First-principles data

triclinic FeVO4 in P-1 by r2SCAN+U => average Bader volume of Fe 8.1 Å3, average Bader volume of V 7.5 Å3, average Bader volume of O 15.5 Å3